[RPBE-D3//r²SCAN+rVV10] O3 adsorbed on bare Si0.5Ge0.5(100), with buckled dimers (p(2×2)), coverage 0.82 per nm², intact (remark: the same calculation in r2SCAN+rVV10 missed its lab check; one random arrangement of the alloy; at best metastable, as a reacted form is lower in r2SCAN+rVV10): energy of adsorption, negative when adsorption is favorable = -3.54 eV
[ωB97M-V//ωB97X-D3(BJ)] gas-phase dissociative electron attachment e⁻ + WCl5(NHMe) → WCl4(NHMe) + Cl⁻ (remark: not checked against measurements; far from the other functionals): reaction threshold energy from thermochemistry at 0 K = -1.78 eV
[PBE0-D3(BJ) on r²SCAN+rVV10 geometries] carbon-doped oxide (SiCOH) with two CH3 for every three Si (amorphous Si27C18O45H54 model), reaction Si-O + H2 → Si-H + H-O of one molecule with one Si-O bond, one bond chosen as representative, 1.61 Å long, coordination 4 O at the attacked Si and 2 Si at the leaving O, angle at that O 145° (remark: barely checked against measurements; the glass is a bond-switching model; probably about 0.2 eV too low, to judge by coupled cluster on molecules): transition state energy ETS (referenced to the free gas and pristine glass) = 2.64 eV, activation barrier ΔE‡ referenced to the molecule's most stable precursor state at the bond = 2.75 eV
[ωB97M-V//ωB97X-D3(BJ)] gas-phase ion-pair formation e⁻ + RhMeCl → RhMe⁺ + Cl⁻ + e⁻ (remark: not checked against measurements): reaction threshold energy from thermochemistry at 0 K = 7.44 eV